Computed values

At the r2SCAN+rVV10 on rescaled r2SCAN geometries level, interstitial F in Ta2AlC (P63/mmc) (under 1 bar of F2, if no compound forms) (remark: not checked against measurements; beyond the dilute limit, so only a formal value) shows a log₁₀ c_eq (dissolved F atoms per host atom, T = 100 °C) of 28.7, a log₁₀ c_eq (dissolved F atoms per host atom, T = 400 °C) of 13.9 and a log₁₀ c_eq (dissolved F atoms per host atom, T = 800 °C) of 7.2. According to r2SCAN+rVV10 with HSE06 band edges, As on Zn's site in MgZnSe2 (P-4m2) (an ordered alloy) (remark: a charge may not be stable; the host's gap may be too narrow) has a (2+/1+) thermodynamic transition level above the valence band edge of 0.22 eV and a (2+/1+) thermodynamic transition level below the conduction band edge of 2.73 eV. At the DFT-HSE06 level, substitutional gallium next to substitutional tin in Si (lowest formation energy configuration for each q) (remark: the pair may not be bound) shows a lowest eigenvalue of the elastic dipole tensor in charge state -1, with the Fermi level at the VBM (positive for lattice expansion) of 8.5 eV, a second-largest principal value of the elastic dipole tensor P_ij at q = -1 with the Fermi level at the valence band edge (positive sign for expansion) of 9.1 eV and a largest principal value of the elastic dipole tensor in charge state -1 with the Fermi level at the VBM (positive for lattice expansion) of 9.1 eV. According to scalar-relativistic CCSD(T), the Ta–Hg pair (neutral atoms, isolated) (lowest-energy state found, with respect to the isolated atoms) (remark: not checked against measurements; lacks spin-orbit coupling, which matters here; less sure, as one determinant describes the pair poorly) has an E_int at R = 2 Å of 5.186 eV. At the r2SCAN+rVV10 level, the reaction Ca-O + HF → Ca-F + H-O of one molecule with one Ca-O bond in CaMgSi2O6 with an amorphous structure (one 2.36 Å bond picked as representative, attacked Ca with 6 O and leaving O with 1 Si + 1 Mg + 1 Ca at 104°/129° to the bond) (remark: a learned potential made the glass; other bonds change too; rough, as the saddle's unstable mode wasn't resolved; the attacked bond doesn't fully break) shows a zero-point vibrational energy (ZPVE) correction to the saddle-point energy relative to the free molecule and the gas-free glass of 0.09 eV. At the DFT-PBEsol level, the band of the skeletal bend at C bonded to three C, Pt and Ru (mixed with the C-C stretch of CH2 bonded to C and Ru; rock of CH2 bonded to C and Ru; the highest in wavenumber of 4 such; one mode per cell) at the reacting site after the step Pt(MeCp)Me3 → C9H15Pt* + H* (Pt(MeCp)Me3 dissociates at a C-H bond of the ring's methyl) on p(2×2)-O on Ru(0001) at a quarter monolayer in hcp hollows (cell area 1.0 nm²) (remark: such values missed their lab check in r2SCAN+rVV10; the product may have lower forms) shows a harmonic vibrational wavenumber ν̃ of 623 1/cm. At the r2SCAN with HSE06 band edges level, interstitial Mo in rhombohedral BaTiO3 (R3m) (remark: a lower state may be missing; less sure for a partly filled d or f shell; an unsure finite-size correction; the host's gap is unsure; the guest may have taken a host atom's site) shows a (6+/5+) thermodynamic transition level above the valence band edge of 2.10 eV, a (6+/5+) thermodynamic transition level below the conduction band edge of 1.86 eV, a (5+/4+) thermodynamic transition level above the valence band edge of 2.35 eV and a (5+/4+) thermodynamic transition level below the conduction band edge of 1.61 eV. According to r2SCAN+rVV10, one N2 molecule in GeSe2 with an amorphous structure (site of lowest insertion energy in one supercell, nearest atom of the unperturbed glass 1.89 Å from its center, tightest contact N–Se 3.34 Å, thermal motion neglected) (remark: a learned potential made the glass; counted from a lower form of the glass) has a highest harmonic frequency from the guest-only partial Hessian of 2480 1/cm, a 2nd highest harmonic vibrational wavenumber of the guest in the rigid glass of 120 1/cm, a harmonic vibrational frequency of the guest's 3rd highest mode with the glass atoms frozen of 110 1/cm, a guest harm. vib. freq. (4th highest, glass fixed) of 90 1/cm, a guest harm. vib. freq. (5th highest, glass fixed) of 70 1/cm and a guest harm. vib. freq. (6th highest, glass fixed) of 40 1/cm. According to ωB97M-V/C-PCM//B3LYP-D4, Si(OH)3-Si(GeH3)3 as a SiGe cluster model, Si-Si bond oxidized by HO2⁻(aq) (3 additional explicit water molecules, 1 M etchant, stepwise oxidation) (remark: this method missed its lab check; the change with temperature is unreliable) has a log10(k_Eyring/s⁻¹) per bond at 80 °C with 1 mol/L etchant of 7.9. At the r2SCAN with semicore states level, the 54 In atoms in amorphous In-Ga-O with In:Ga = 3:1 (pristine, quenched model 6) (remark: such values missed their lab check, which had only other elements; a learned potential made the glass) shows an average absolute nuclear quadrupole coupling constant C_Q of ¹¹⁵In across all sites of 220 MHz, a mean absolute ¹¹⁵In C_Q of the 25 InO5 sites of 258 MHz and a mean absolute ¹¹⁵In C_Q of the 27 InO6 sites of 180 MHz. According to DFT-HSE06, a near-interface O vacancy with incorporated F in the Al2O3/Ge(001) stack (depth 0.4 Å into a-Al2O3 above interface 1, the upper Ge(001) face) (remark: one site in one model; includes a wider rearrangement of the stack; not checked against measurements) has a passivation energy E_pass vs. molecular F2 (E_F = E_v + E_g/2 of Ge, exothermic if negative) of -3.51 eV and a reaction energy ΔE of defect + HF → passivated defect + 1/2 H2 (Fermi level at Ge midgap, negative when exothermic) of -0.61 eV. According to PBEsol on r2SCAN geometries, dissolved Ir in tetragonal NbAl3 (I4/mmm) (chemical-potential range limited by precipitation of the pure elements or by vacancies forming spontaneously, without other compounds as competing phases) (remark: the same calculation in r2SCAN missed its lab check) has an activation energy for Al-vacancy-mediated diffusion at equilibrium under Nb-rich conditions, referenced to the most stable site of 3.71 eV and an activation energy for Al-vacancy-mediated diffusion at equilibrium under Al-rich conditions, referenced to the most stable site of 5.60 eV. According to DFT-r2SCAN, an O atom (bonded to 3 In and 1 Ga; 3.48 Å from the defect) at interstitial H (charge -1; as a hydroxyl; nearest metals In at 2.5 Å, In at 2.5 Å, In at 2.6 Å, In at 2.8 Å and Ga at 3.0 Å) in amorphous In-Ga-O with In:Ga = 1:1 (remark: not checked against measurements; a learned potential made the glass; metals trap two of the electrons, and in HSE06 such forms are almost never as stable as charge +1; includes a lasting rearrangement of the glass; without the cell's charged background, about 0.2 eV higher per unit of positive charge; with the core hole its sign may differ) has an O 1s binding energy shift without final-state effects, relative to the O average in the defect-free film of -0.02 eV and an initial-state O 1s core-level binding energy shift relative to the same atom in the defect-free structure of 0.10 eV. At the DFT-r2SCAN level, the N_O defect near the interface of SiO2 with the polar faces of GaN (amorphous SiO2 on GaN(0001) (Ga face), interface no. 1, 1.3 Å from the interface into the SiO2, nearest neighbours 1 Ga + 1 Si) (remark: one site in one model; the same calculation in HSE06 missed its lab check) shows an effective correlation energy U_eff at charge state 0 of 1.07 eV. At the DFT-r2SCAN level, a Ga atom (bonded to 5 O; 3.95 Å from the defect) at an O vacancy holding one H (charge -1; as H on metal; the missing O was bonded to 1 In and 2 Ga; nearest metals Ga at 1.3 Å, Ga at 2.0 Å, In at 2.2 Å, Ga at 3.5 Å and Ga at 3.6 Å) in amorphous In-Ga-O with In:Ga = 1:5 (remark: such values missed their lab check; a learned potential made the glass; metals trap two of the electrons, and in HSE06 such forms are almost never as stable as charge +1) shows a ⁷¹Ga quadrupole coupling C_Q (eQV_zz/h) of 13.9 MHz and a quadrupolar asymmetry parameter η_Q of 0.65. According to rev-vdW-DF2, the band of the bend of CH bonded to two C and Ru (the 7th highest in wavenumber of 8 such; one mode per cell) at the reacting site after the step Ru(chd)(CO)3 → Ru(chd)(CO)2* + CO (chd = 1,3-cyclohexadiene) on low-cristobalite SiO2(101) (single-silanol coverage: 4.9 nm⁻²) (cell area 1.6 nm²) (remark: not checked against measurements; the product may have lower forms) has a surface-normal component of the infrared intensity per cell of 0.2 km/mol. According to r2SCAN+rVV10//rev-vdW-DF2, CH4 adsorbed on Al/Cu-terminated η2-CuAl(001) (axes b < c < a) (remark: the same calculation in rev-vdW-DF2 missed its lab check on binding energies) has a ΔG_ads (harmonic approximation, 200 °C, 10 Pa) of 0.63 eV, a ΔG_ads (harmonic approximation, 300 °C, 10 Pa) of 0.77 eV and a ΔG_ads (harmonic approximation, 400 °C, 10 Pa) of 0.92 eV. According to r2SCAN+rVV10, sphalerite-structure GaN:(Zn,Sn) with 12.5 at.% Zn and 12.5 at.% Sn relative to all cations (stress-free, Ga36Zn6Sn6N48 SQS supercell, one configuration) (remark: not checked against measurements) has an a-axis lattice parameter of 4.555 angstrom. At the transition-state theory on rev-vdW-DF2//r2SCAN+rVV10 level, the reaction NH3(g) + C2H5* → NH2* + C2H6(g) (exchange with a surface group; the molecule's H atom bonds to the surface group's C atom, and the rest of the molecule stays on the surface) at a surface Ga atom on otherwise clean GaN(11-20) (a neighbouring N bears H, 1.14 nm² cell) (remark: not checked against measurements; the barrier may be largely the molecule's release from another site; the products lie above the transition state) shows a lg(r/s⁻¹) per free surface site, gas → TS, 1 Torr, 700 °C of 1.6, a lg(r/s⁻¹) per free surface site, gas → TS, 1 Torr, 900 °C of 1.8 and a lg(r/s⁻¹) per free surface site, gas → TS, 1 Torr, 1100 °C of 2.0. According to r2SCAN on r2SCAN+rVV10 geometries, a C atom (bonded to 3 H and C; one of 2 alike) of intact adsorbed Ru(EtCp)2 on bare Rh(111) (coverage 1.01 per nm²) (remark: partly dissociated, with a bond stretched by over 18%) has a Bader effective charge of carbon in the ground state of -0.04 e and a range (max − min) of C 1s shifts over like atoms in the initial-state approximation of 0.21 eV. According to LAK on r2SCAN geometries, the 18 In atoms in amorphous In-Ga-Zn oxide (In:Ga:Zn = 1:2:1) (defect-free, quenched sample 5) (remark: such values missed their lab check, which had only other elements; a learned potential made the glass) has an average absolute nuclear quadrupole coupling constant C_Q of ¹¹⁵In across all sites of 238 MHz, a mean absolute ¹¹⁵In C_Q of the 10 InO5 sites of 263 MHz and a mean absolute ¹¹⁵In C_Q of the 7 InO6 sites of 207 MHz. According to PBEsol on r2SCAN+rVV10 geometries, a free-standing (100) film of 6 cation layers cut from cubic (fluorite, Fm-3m) CeO2 (with 1 × (O replaced by NH) on each face per 29 Å² cell) (remark: not checked against measurements) has an E_surf (mean of both faces, relative to the crystal and free NH3 and H2O at 0 K) of 2.27 J m⁻², an energy relative to the bulk cubic (fluorite, Fm-3m) phase and free NH3 and H2O at 0 K of 696.8 meV per cation and an E(products) − E(reactants) per O replaced by NH when the bare slab reacts with NH3 and liberates H2O of 1.169 eV. According to rev-vdW-DF2, the formation of Al(N(CH3)2)2* and (Cp)* from Al(N(CH3)2)2(Cp)* on RhAl(110) terminated by both Al and Rh atoms (remark: this method missed its lab check; an adsorbate's ring lies on the surface, and has nearly left its metal; an earlier saddle may be higher) has a forward barrier E_a,fwd, referenced to the adsorbed reactant of 0.08 eV. At the RPBE ΔSCF on r2SCAN+rVV10 geometries level, a C atom (bonded to 2 H, C and Zn) of intact adsorbed ZnEt2 on bare W(110) (coverage 0.88 per nm²) (remark: not checked against measurements; at best metastable, as a reacted form is lower) shows a core-level C 1s binding-energy shift (relative to C bonded to 2 H, C and Zn in gaseous ZnEt2, after adding the adsorbate-free surface's work function) of -1.64 eV. At the RPBE//r2SCAN+rVV10 level, the ligand transfer O* + COF2 → O-COF* + F*, which hands F to a top Al atom (originally bonded to 3 O) on bare amorphous Al2O3 (1.11 nm² cell) (remark: not checked against measurements; a higher saddle may lie on the way; one patch of a glass that a learned potential made; the saddle covers only a later part of the step) shows an energy barrier from the adsorbed state of 0.23 eV and a transition-state energy relative to the separated reactants of -0.34 eV. At the rev-vdW-DF2 level, the sublimation 1/2 Fe2(C4H14NSi2)4(s) → FeC8H28N2Si4(g) (C4H14NSi2 has SMILES C[SiH](C)[N-][SiH](C)C) (molecular crystal, sp. gr. P-1, Z(primitive) = 1) (remark: this method missed its lab check on differences between like compounds; the crystal's bond lengths may be wrong, to judge by measurements) shows a vibrational zero-point energy of the vapour relative to the solid of -9.4 kJ mol⁻¹. At the DFT-r2SCAN level, an O atom (bonded to 3 Ga; 3.66 Å from the defect) at an O vacancy holding one H (charge +1; as H on metal; the missing O was bonded to 3 Ga; nearest metals Ga at 1.9 Å, Ga at 2.2 Å, Ga at 2.2 Å, Ga at 3.2 Å and Ga at 3.4 Å) in glassy Ga2O3 (remark: such values missed their lab check; a learned potential made the glass) shows a ¹⁷O quadrupole coupling constant (C_Q) of 5.96 MHz and a quadrupolar asymmetry parameter η_Q of 0.72. According to PBE0-D3(BJ)/SMD//B3LYP-D4, the In(OH)2(H2O)-PH2 + H2O2 reaction in water (In–P bond oxidation, cluster model of InP) (2 additional explicit water molecules, 1 M etchant, stepwise oxidation) (remark: this method missed its lab check; includes the metal's uptake of water; the metal may hold too few waters) has a free energy ΔG at 25 °C of transition state 4 (formation of the In-O bond) relative to the free reactants of -307.9 kJ mol⁻¹, a Gibbs energy of the fourth intermediate relative to the separated reactants (with the bond whole and a new group other than water on the metal after the oxidant has split, 25 °C) of -323.4 kJ/mol, a free energy of TS5 (2 H transfers) relative to isolated reactants at 25 °C of -294.0 kJ mol⁻¹, a Gibbs energy of the fifth intermediate relative to the separated reactants (with the bond whole and a new group other than water on the metal after the oxidant has split, 25 °C) of -321.4 kJ/mol, a Gibbs energy of the sixth transition state relative to the separated reactants (In-P breaks and H transfer, 25 °C) of -270.0 kJ/mol and a relative Gibbs energy of the post-reaction complex (25 °C, separated reactants as zero) of -436.1 kJ mol⁻¹. According to ωB97X-D3(BJ), the reactant complex of the gas-phase protolysis AlCl3 + HBr → AlBrCl2 + HCl (singlet) has an entropy with respect to the infinitely separated reactants (298 K, 1 bar) of -113.2 J/(mol K) and a total Hirshfeld charge of the reactant 1 fragment of -0.29 e. At the r2SCAN+rVV10 level, a free-standing (111) film of 6 cation layers cut from monoclinic (P21/c) ZrO2 (bare, doped with 2 Gd for Zr and 1 O vacancy per 49 Å² cell, dopants in the outermost cation layer) (remark: not checked against measurements) shows an E_sol (from bixbyite Gd2O3, releasing m-ZrO2) of -0.325 eV per Gd and a dopant-induced shift in the vacuum-level step ΔE_vac (dopant side minus far side) of -0.28 eV. According to LAK ΔSCF on r2SCAN geometries, a Ga atom (neighbours O at 1.82, 1.86 and 1.92 Å; H at 1.57 Å; nearest metal Ga at 3.06 Å; 1.57 Å from the defect) at an O vacancy holding one H (charge -1; as H on metal; the missing O was bonded to 1 In and 2 Ga; nearest metals Ga at 1.8 Å, In at 2.1 Å, Ga at 2.4 Å, In at 3.0 Å and Ga at 3.6 Å) in amorphous In-Ga-O with In:Ga = 1:2 (remark: not checked against measurements; a learned potential made the glass; it may ionize in a larger cell; metals trap two of the electrons, and in HSE06 such forms are almost never as stable as charge +1; without the cell's charged background, about 0.2 eV higher per unit of positive charge) has a XPS chemical shift ΔE_b of the Ga 2p level relative to its mean in the defect-free film of -0.21 eV. At the DFT-r2SCAN level, vacancy-assisted platinum migration in trigonal Ni2Al3 (P-3m1) (substituting for Ni, as a complex with a vacant Ni site) shows a μ(Pt) at the transition state of 0 Bohr magnetons, a relaxation volume ΔV_rel at the transition state of 6.4 Å³, a shortest Pt-Al interatomic distance at the saddle point of 2.38 angstrom and a shortest Pt-Ni interatomic distance at the saddle point of 2.86 angstrom.